Calculated properties

Formula; Space group; Theory; Result
sodium thallium fluoride (NaTlF4); I41/amd; r2SCAN+rVV10; "crystallographic density D_x 6.63 g/cm³; cohesion energy 3.59 eV per atom"
intermetallic ScPt; P63/mmc; r2SCAN meta-GGA; "crystallographic density D_x 9.97 g/cm³; energy relative to the most stable decomposition products 98 meV atom⁻¹; cohesion energy 6.08 eV per atom; density of states at the Fermi energy 0.45 per eV per atom"
Pb2TiOF6; P1; r2SCAN meta-GGA; "crystallographic density D_x 6.82 g/cm³; energy relative to the most stable decomposition products 17 meV atom⁻¹; cohesion energy 4.81 eV per atom"
manganese aluminum silicide (Mn3Al4Si3); P4/nmm; r2SCAN meta-GGA; "crystallographic density D_x 4.76 g/cm³; energy relative to the most stable decomposition products 46 meV atom⁻¹; cohesion energy 4.05 eV per atom; density of states at the Fermi energy 0.15 per eV per atom"